Within DFT (r2SCAN), Ta5NbMo6 (Immm) is found to have a longest distance from Mo to its first shell of neighbours of 2.793 Å. MoRu2Al6 (Fmmm) (+0.5% biaxial strain in the (001) plane) was studied in DFT (r2SCAN), where its longest distance from Mo to its first shell of neighbours equals 3.192 Å and its strain normal to the (001) plane equals -0.397 %. Within DFT (PBEsol), Au₅Mo (P2/m) (-1.6% (001) biaxial strain) is found to have a longest distance from Mo to its first shell of neighbours of 2.891 Å and a strain normal to the (001) plane of 2.588 %. Within DFT (r2SCAN), Nb2Mo5 (C2/m) (-1.5% biaxial strain in the (001) plane) is found to have a longest distance from Mo to its first shell of neighbours of 2.792 Å and a strain normal to the (001) plane of 1.249 %.